Cu grown by thermal ALD on Cu(111) from Cu(hfac)(COD)/SiH$_{4}$, doses: 10 Pa for 2 s then 100 Pa for 10 s, with 5 s purges, cod: 1,5-cyclooctadiene, hfac: hexafluoroacetylacetonate by a mean-field microkinetic model on RPBE//rev-vdW-DF2 (worse than guessing on published processes) (remark: this model missed its lab check; the precursor already loosens a ligand as it lands; the model has no sink for the precursor's carbon, so any that stays limits growth; no growth of Cu, with solid Si favoured; that may be false, as this functional puts deposition too far uphill) → net Cu GPC at 200 °C 0.00 atoms/nm², net Cu GPC at 300 °C 0.00 atoms/nm², net Cu GPC at 400 °C 0.00 atoms/nm²